Calculated properties

orthorhombic PtGa₃(021) surface (Cmcm) by DFT-r2SCAN → surface energy per unit area 0.63 J/m2
monoclinic La₅Ni₆MoN₁₈ (Cm) by DFT-r2SCAN (remark: the magnetic order is undecided) → largest atomic magnetic moment 0.27 μ_B, saturation magnetization 0.03 T, magnitude of the spin polarization at the Fermi level 8 %